Computed values

compound  space group  case  method  volume [Å^3/atom]
tetragonal Cs₂PdH₄  #136  uniaxial strain ∥ [001]: +3.6%  r2SCAN+D3(BJ)-ATM  24.3
Cu3Au-type Pt₃Cd  -  -  rev-vdW-DF2  16.3
tetragonal Ba₃Sc₂Cu₂O₅Se₂  #139  -  WC  17.0
tetragonal CsCuSi₂  #131  -  r2SCAN  47.7
monoclinic Sc₄HfTiIr₆  #12  biaxial ε_∥ = +1%, (100) plane  HSE06  16.6
rhombohedral CdAlAsSe  #160  biaxial ε_∥ = -3%, (0001) plane  SCAN  24.3
CdScSbTe  R3m  -  r2SCAN  35.5
RbLi2AsBr6  R-3  -  PET-OMAD-S (machine-learned potential)  31.5